First-principles data

Within DFT-r2SCAN, GaRu2W in P4/mmm is found to have a computed VBM–CBM gap of 0.0 eV. A (100)-oriented surface of TlSe-type InKS2 in I4/mcm (15.4 Å slab) was studied in DFT-HSE06, where its specific surface energy equals 0.2 J m-2. GeIn2Mg3Pd2Ru in Amm2 was studied in PET-OMat-S (machine-learned potential), where its transverse sound velocity vt of the polycrystalline aggregate equals 2.070 km s⁻¹ and its θD from the mean sound velocity equals 263.4 K. Within DFT-HSE06, neutral Nb on the vanadium site in Ga2NbV2 in P4/mbm (relative to the pure elements, supercell of 30 atoms) (remark: doubtful: it includes the strain energy of another functional's geometry) is found to have a defect formation energy of -0.4 eV. Ag7Al3 in Pm was studied in mBEEF (remark: doubtful), where its D(E) averaged from about 0.4 eV below to about 0.4 eV above EF equals 0.241 states/eV per atom. A neutral C vacancy in GeSi6C in Pmm2 (32-atom cell) was studied in DFT-HSE06, where its D(E) averaged from about 0.4 eV below to about 0.4 eV above EF equals 0.133 states/eV per atom. Within r²SCAN+rVV10, Au at the Pt position (site 1 of 2) in TiAl3-type Pt3V (site fraction 1/24) is found to have a D(E) averaged from about 0.4 eV below to about 0.4 eV above EF of 0.795 states/eV per atom, a spin polarization around the Fermi energy of 37.16 %, a net spin magnetic moment per cell of 8.427 μB and a largest single-site spin moment (m_max) of 1.379 μB. A (0001) film of Ir4Co (about 11 Å thick ({111} on the underlying cubic axes), with Pt for the outermost Ir) was studied in DFT (LDA), where its computed VBM–CBM gap equals 0.0 eV. Within DFT-PBEsol, Au substituting for Si in TaSi2 in P3212 (1 in 18) is found to have a substitution energy of 1.5 eV. Within DFT-PBEsol, the (110) surface of Sc2ZnAl in P4/mmm (9.3 Å film) is found to have a computed VBM–CBM gap of 0.0 eV. Within r²SCAN+rVV10+SOC, a (100)-oriented surface of CaLa2Pd in Pnma (11.1 Å slab) is found to have a D(E) averaged from about 0.2 eV below to about 0.2 eV above EF of 1.191 states/eV per atom. Within HISS, Pd5Pt4Zn in Pmmm is found to have a D(E) averaged from about 0.2 eV below to about 0.2 eV above EF of 0.838 states/eV per atom. Bi at the Sc position (site 2 of 2) in S4Sc3 in Cmmm (site fraction 1/12) was studied in v2-sregTM, where its D(E) averaged from about 0.4 eV below to about 0.4 eV above EF equals 0.328 states/eV per atom. A (110)-oriented surface of Cr3Pd2 in I4/mmm (3.9 Å slab) was studied in DFT-r2SCAN (remark: doubtful: the cells may be in different spin or electronic states, so their differences needn't come from the stated change), where its vacuum work function equals 4.9 eV. A (110)-oriented surface of Co3Si4Zr2 in Cmce (4.8 Å slab) was studied in DFT-PBEsol, where its vacuum work function equals 4.5 eV. Within vdW-DF2, P at the O position (next to 3 Al and 1 Mg) in Al3GaMg2O8 in R3m (site fraction 1/32) is found to have a net spin magnetic moment per cell of 0.999 μB and a largest single-site spin moment (m_max) of 0.326 μB. Within HSEsol, V substituting for Hf in Hf2IrNi3Si4 in P-4m2 (1 in 8) is found to have a D(E) averaged from about 0.4 eV below to about 0.4 eV above EF of 0.235 states/eV per atom, a spin polarization around the Fermi energy of 5.20 %, a net spin magnetic moment per cell of 1.795 μB and a largest single-site spin moment (m_max) of 2.272 μB. Within DFT-r2SCAN, HfNZr3 in Pm-3m is found to have a polycrystalline Poisson's ratio ν (Hill average) of 0.269, a longitudinal sound velocity vl (polycrystalline) of 5.478 km s⁻¹, a transverse sound velocity vt of the polycrystalline aggregate of 3.080 km s⁻¹ and a θD from the mean sound velocity of 383.5 K. Within DFT-r2SCAN, Pt at a substitutional site in bcc elemental chromium (site fraction 1/32) (remark: doubtful: the cells may be in different spin or electronic states, so their differences needn't come from the stated change) is found to have a D(E) averaged from about 0.4 eV below to about 0.4 eV above EF of 0.230 states/eV per atom. A (11-20)-oriented surface of C2InNb4P in P-6m2 (4.8 Å slab) was studied in SevenNet-0 (machine-learned potential), where its specific surface energy equals 1.9 J m-2. The (001) surface of LaCrS3 in Pnma (6.5 Å film) was studied in HISS, where its largest single-site spin moment (m_max) equals 3.065 μB. Nb at the Zr position in Mg3Zr2 in R-3m (site fraction 1/14) was studied in SevenNet-l3i5 (machine-learned potential), where its substitution energy equals 0.5 eV. Within SOGGA, SeTa4Te5 in Pm (remark: doubtful: it includes the strain energy of another functional's geometry) is found to have a formation energy from the elements of -0.4 eV atom⁻¹. Within DFT-r2SCAN, a neutral Cu-site vacancy in a sheet of CuF3 (copper trifluoride) (supercell of 32 atoms, under fluorine-rich conditions) (remark: doubtful: two programs disagree under PBEsol) is found to have a defect formation energy of 2.1 eV.